Calculated properties

r2SCAN+rVV10 gives ZrCl4 adsorbed on bare amorphous Al2O3 (coverage 0.90 per nm², intact) (remark: one small patch, and a learned potential made the glass; at best metastable, as a reacted form is lower in r2SCAN+rVV10) a shortest interfacial Cl-Al bond, adsorbate Cl to substrate Al of 2.25 angstrom, a shortest interfacial Zr-O bond, adsorbate Zr to substrate O of 2.15 angstrom and a maximum change in Zr–Cl bond length upon adsorption of 0.279 angstrom.